Calculated properties

1. hydrogenated amorphous silicon, with 10% H (modelled as H12Si108), reaction Si-H + H2 → Si-H + H2 of one molecule with one Si-H bond, at one 1.5 Å bond picked for a low transition state, with the attacked Si bonded to 1 H and 3 Si, and the leaving H to 1 Si: r²SCAN on r²SCAN+rVV10 geometries (remark: barely checked against measurements; a learned potential made the glass; other bonds change too; some cells of the glass have a lower form; probably about 0.2 eV too low, to judge by coupled cluster on molecules; the highest of 2 saddles; a higher saddle may lie on the way) transition-state energy (relative to the free gas and the empty glass) 2.07 eV
2. the gas-phase dissociative electron attachment e⁻ + C2H5F → CH2FCH2 + H⁻, parent molecule: fluoroethane: r²SCAN-D4//ωB97X-D3(BJ) (remark: not checked against measurements) thermochemical threshold energy at 0 K 3.45 eV
3. perovskite modification of LaAlO₃, (001) film at +1% biaxial strain, space group Imma, pseudocubic axes a ≤ b: GGA-PBEsol (remark: the same calculation in r2SCAN+rVV10 missed its lab check; r2SCAN+rVV10 missed a lab check of how strain shifts anatase's soft mode) soft-mode frequency along a 155 cm-1, soft-mode frequency along b 155 cm-1, soft-mode frequency along c 172 cm-1, soft-mode share of the ionic permittivity along a 0.47, soft-mode share of the ionic permittivity along b 0.47, soft-mode share of the ionic permittivity along c 0.79
4. aqueous reaction of the F⁻ ion with SiF₃-OB(OH)₂ (a cluster representing borosilicate glass) that breaks the Si-O bond, 3 further explicit waters, etchant at 1 mol/L, associative path: PBE0-D3(BJ)/SMD//B3LYP-D4 (remark: this method missed its lab check; the change with temperature is unreliable) log10 of the Eyring rate per bond in s⁻¹ (80 °C, 1 mol/L of etchant) 7.2
5. a-InGaZnO₄ (low density, 4.75 g/cc), O atom (bonded to 4 In; 3.36 Å from the defect) at interstitial H (charge -1; as H on metal; nearest metals Zn at 1.7 Å, In at 2.2 Å, In at 2.2 Å, Ga at 2.9 Å and In at 3.3 Å): r2SCAN meta-GGA (remark: not checked against measurements; a learned potential made the glass; usually not the lowest form at this charge; includes a lasting rearrangement of the glass; without the cell's charged background, about 0.2 eV higher per unit of positive charge; with the core hole its sign may differ) initial-state O 1s binding-energy shift (relative to its element's mean in the defect-free film) 0.00 eV, initial-state O 1s binding-energy shift (relative to the same atom without the defect) -0.29 eV
6. gas-phase reaction MoOCl4 → MoOCl3 + Cl: PBE0-D3(BJ) reaction enthalpy at 298 K 201.5 kJ/mol, reaction entropy at 298 K and 1 bar 160 J/(mol K)
7. Sb in place of one Ni atom 3.8 Å below the Si-terminated NiSi2(111) surface: BEEF-vdW on rescaled rev-vdW-DF2 geometries (remark: the same calculation in rev-vdW-DF2 missed its lab check on pure metals; metastable, as a structure with a displaced host atom lies lower) substitution energy (Sb taken from gaseous SbH3 minus 3/2 H2, Ni returned to ferromagnetic solid Ni) 3.81 eV
8. second transition state in the aqueous cleavage of the Si-O bond of Si(OSiH3)2(NH2)-OSiH3 (a cluster model of silicon oxynitride) by OH⁻, 3 further explicit waters, etchant at 1 mol/L, associative path; at this point: Si-O breaks: B3LYP-D4/C-PCM Si-O distance (bond to the leaving group) 2.442 Å, magnitude of the imaginary frequency 134 cm-1
9. amorphous Si3N4 with 4.3 NH2 and 4.3 NH per nm², reaction N-H* + HfCl4 → N-HfCl3* + HCl at a full inhibitor layer of acetylacetone (enol) (bound by Hacac + NH2* → C5H7O2* + NH3; 3.4 per nm²), 1.16 nm² cell, gas at 10 Pa: transition-state theory on rev-vdW-DF2//r²SCAN+rVV10 (remark: not checked against measurements; an unconfirmed saddle; its edge-sharing tetrahedra may be unusually reactive; one patch of a glass that a learned potential made; the slab has a lower form; with estimated vibrations) Arrhenius activation energy of the reaction from the adsorbed state (250 °C) 3.10 eV, log10 of the rate constant of the reaction from the adsorbed state in s⁻¹ (250 °C) -16.8, log10 of the reaction probability per collision (250 °C) -23.1
10. hydroxylated bixbyite In₂O₃ (111) surface, bridging OH density 3.4 nm⁻², following replacement of 2.3 OH nm⁻² by Br, reaction OH(surface) + HBr(g) → Br(surface) + H2O(g), 1.78 nm² cell: HSE06//r²SCAN+rVV10 (remark: not checked against measurements) mean reaction energy (from zero up to this coverage) -1.08 eV, mean reaction energy (from 1.1 per nm² up to this coverage) -0.91 eV
11. borophosphosilicate glass with three B and two P to 14 Si (modelled as Si28B6P4O75), reaction P=O + H2O → P(OH)-OH of one molecule with one P=O bond, at one 1.45 Å bond picked as typical, with the attacked P bonded to O at 1.45, O at 1.57, O at 1.57 and O at 1.58 Å, and the double bond's O to P at 1.45 Å, the 1st of 2 such, at the transition state: r²SCAN+rVV10 (remark: the glass is a bond-switching model) imaginary wavenumber with the rest of the glass held still 1142 cm-1, distance from the attacked P to the double bond's O 1.54 Å, distance from the attacked P to the molecule's O 1.95 Å, distance from the molecule's O to the transferred H 1.20 Å, distance from the double bond's O to the transferred H 1.23 Å
12. Σ5 (430)/(100)[001] asymmetric tilt grain boundary in fcc Al: LAK + Landauer transport (remark: the same calculation in r2SCAN missed its lab check) specific resistance 0.423 fΩ m², mean electron reflection probability (incident from the (430) grain) 35.3 %, mean electron reflection probability (incident from the (100) grain) 38.9 %, Landauer conductance per area 0.8767 ×10¹⁵ S/m²
13. interstitial H in amorphous In-Ga-Zn-O with an In:Ga:Zn atomic ratio of 2:1:3, mean over samples: DD-PBE0 (remark: a learned potential made the glass; not checked against measurements) transition level below conduction band (+1/-1, between each charge's most stable site, counting only the hydride at -1) -0.66 eV
14. a-InZnO (In:Zn = 1:1), In atom (bonded to 6 O; 2.50 Å from the defect) at interstitial H (charge +1; as a hydroxyl; nearest metals Zn at 2.4 Å, In at 2.5 Å, Zn at 2.6 Å, In at 2.6 Å and In at 2.7 Å): LAK on r²SCAN geometries (remark: such values missed their lab check, which had only other elements; a learned potential made the glass) quadrupole coupling C_Q of ¹¹⁵In 110 MHz
15. gaseous B(CO), name: carbonylboron: binary-encounter-Bethe (BEB) theory on Hartree-Fock orbitals with an ωB97M-V threshold (remark: not checked against measurements) total electron-impact ionization cross section at 10 eV 0.0250 Å², total electron-impact ionization cross section at 12 eV 0.316 Å², total electron-impact ionization cross section at 15 eV 0.767 Å², total electron-impact ionization cross section at 20 eV 1.59 Å², total electron-impact ionization cross section at 30 eV 2.99 Å², total electron-impact ionization cross section at 50 eV 4.22 Å²
16. EtNH2 adsorbed on bare cubic TaN(100), distorted, coverage 0.65 per nm², intact: r²SCAN+rVV10 (remark: this method missed its lab check; the thin slab distorts; the surface is metastable, as it has a lower form) adsorption energy (negative if bound) -1.63 eV
17. dissociative ionization of gas-phase GeCl₃(NH₂) by electron impact to give GeCl₂(NH₂)⁺ + Cl + 2e⁻: ωB97M-V//ωB97X-D3(BJ) (remark: not checked against measurements) thermochemical threshold energy at 0 K 11.52 eV
18. amorphous Al2O3 with 7.2 OH per nm², reaction O-H* + MoCl5 → O-MoCl4* + HCl at a full inhibitor layer of ethanol (bound by EtOH + OH* → C2H5O* + H2O; 5.4 per nm²), less one molecule per cell,, 1.11 nm² cell, gas at 10 Pa: transition-state theory on optB88-vdW//r²SCAN+rVV10 (remark: not checked against measurements; from a constrained structure, not a true saddle; one patch of a glass that a learned potential made; the slab has a lower form; with estimated vibrations) log10 of the rate constant of the reaction from the adsorbed state in s⁻¹ (400 °C) -0.5
19. adlayer of Cp on Si-terminated TiSi(210) (axes b < c < a), 0.97 nm² cell: rev-vdW-DF2 (remark: not checked against measurements; the surface itself rearranges) mean formation energy per adsorbate (2.1 per nm², against CH4(g) and H2(g)) 4.64 eV, mean formation energy per adsorbate (3.1 per nm², against CH4(g) and H2(g)) 4.90 eV, mean formation energy per adsorbate (4.1 per nm², against CH4(g) and H2(g)) 5.15 eV
20. rock-salt MgO, Mn replacing Mg, in its lowest form at each charge: r2SCAN meta-GGA (remark: the supercell may bias an open shell's anisotropy; not checked against measurements) lowest principal value of the elastic dipole (positive if it expands the crystal) (charge +1, Fermi level at the valence band top) -1.1 eV, middle principal value of the elastic dipole (positive if it expands the crystal) (charge +1, Fermi level at the valence band top) -1.1 eV, highest principal value of the elastic dipole (positive if it expands the crystal) (charge +1, Fermi level at the valence band top) 4.6 eV
21. P substituting for Ir at the Σ3 (111)[1-10] symmetric tilt grain boundary in CsCl-type IrAl, one solute atom per 0.62 nm²: RPBE (remark: not checked against measurements; the fracture surfaces are metastable) Rice-Wang change in the work of separation per solute atom (negative if embrittling) (solute at its most stable site on either fracture surface) -2.52 eV
22. solid Ti(C8H16O2S)2 (C8H16O2S has SMILES CC(C)([O-])CSCC(C)(C)[O-]), molecular crystal, space group C2/c, 2 formula units per primitive cell: rev-vdW-DF2 mean Ti-O bond length 1.823 Å, shortest intermolecular H-H contact 2.13 Å, shortest intermolecular S-H contact 2.85 Å, shortest intermolecular C-H contact 2.80 Å, shortest intermolecular Ti-C contact 4.12 Å
23. Ni2Si in Pnma, free-standing 0.64 nm diameter [001] nanowire, 21 atoms per repeat, as Ni14Si7: r2SCAN meta-GGA density of states at the Fermi level (broadened, with the Fermi level inside its gap) 0.396 states/(eV atom)
24. H loss from cyclo[C(CH₂CH₃)CH₂CH₂CH₂CH₂CH₂]* to the surface, giving cyclo[C(CH₂CH₃)CH₂CH₂CH₂CH₂CH]* + H*, on Ru(0001): harmonic transition-state theory on optB88-vdW//rev-vdW-DF2 (remark: the same calculation in rev-vdW-DF2 missed its lab check on barriers) log10 of the forward rate constant in s⁻¹ (200 °C) 7.5, log10 of the forward rate constant in s⁻¹ (300 °C) 8.5, log10 of the forward rate constant in s⁻¹ (400 °C) 9.2, log10 of the backward rate constant in s⁻¹ (300 °C, per site at unit coverages) 3.2